Computed values

Q: What does ωB97M-V/SMD//B3LYP-D4 with 12 explicit outer waters give for [Zr(OH)2(H2O)6]²⁺ + C9H7NO = [Zr(C9H6NO)(OH)(H2O)4]²⁺ + 3 H2O (aqueous) (ligand, in any protonation state: 8-hydroxyquinolinate) (remark: not checked against measurements, and ωB97M-V/SMD's mean absolute error on binding constants is 2.5 log units)?
A: The log K value for the reaction at 25 °C is 5.9 and the Δ_rG⦵(25 °C) is -33.7 kJ mol⁻¹.